Within r²SCAN+rVV10, NbCrP₃ (Pmc2₁) is found to have a cell volume per atom of 14.8 Å3/atom.

NiPdF₄ (P2₁/c) was studied in r²SCAN+U, where its cell volume per atom equals 11.3 Å3/atom.

Fe₃GaVO₈ (Cm) was studied in r²SCAN+U, where its cell volume per atom equals 11.4 Å3/atom.

Within r²SCAN, Si₄C₄HCl (P3m1) is found to have a cell volume per atom of 11.4 Å3/atom.

Within HSE06, La₃TiO₆ (Cmc2₁) is found to have a cell volume per atom of 16.0 Å3/atom.

Mn₃InAl₅ (P4/nmm) was studied in r²SCAN, where its cell volume per atom equals 15.5 Å3/atom.

Within HSE06+D3, MnTiTe₂ (Pbcn) is found to have a cell volume per atom of 23.0 Å3/atom.

ordered GeSe₀.₈S₀.₂ (Cmc2₁) was studied in r²SCAN+rVV10, where its cell volume per atom equals 23.3 Å3/atom.

Within r²SCAN+rVV10, YMoSe3 (P-1) is found to have a cell volume per atom of 24.6 Å3/atom.

Nb7C2 (I4/mmm) was studied in r²SCAN, where its cell volume per atom equals 15.3 Å3/atom.

Cu₂ZnSiSeS₃ (Cm) was studied in r²SCAN, where its cell volume per atom equals 18.6 Å3/atom.

Bi₂RuO₅ (P1̄) was studied in r²SCAN+rVV10, where its cell volume per atom equals 14.4 Å3/atom.

NdFeSi (P4/nmm) was studied in r²SCAN, where its cell volume per atom equals 19.7 Å3/atom.

Within r²SCAN, PbTi₁₃N₁₃ (P4/nmm) is found to have a cell volume per atom of 10.7 Å3/atom.

Within r²SCAN, Sr₂In₃N₂ (I4/mmm) is found to have a cell volume per atom of 21.5 Å3/atom.

Within r²SCAN, La₆Gd₂O₁₁ (P6₃/mmc) is found to have a cell volume per atom of 17.4 Å3/atom.

Within r²SCAN, Ag₃ScGeO₅ (R3̄m) is found to have a cell volume per atom of 13.1 Å3/atom.

TaSi (Cmcm) was studied in r²SCAN, where its cell volume per atom equals 16.1 Å3/atom.

NaFePd₆ (Fm3̄m) was studied in r²SCAN, where its cell volume per atom equals 14.9 Å3/atom.

BaPdAl₂O₅ (C2) was studied in HSE06, where its cell volume per atom equals 14.5 Å3/atom.

VPt₂Al₃ (P3̄m1) was studied in r²SCAN, where its cell volume per atom equals 15.4 Å3/atom.

TiMnSi (Pnma) was studied in r²SCAN, where its cell volume per atom equals 14.2 Å3/atom.

Cu3WSe5 (C2) was studied in r²SCAN+rVV10, where its cell volume per atom equals 22.8 Å3/atom.

Within r²SCAN+rVV10, CrZn₃P₄ (P2₁/c) is found to have a cell volume per atom of 16.2 Å3/atom.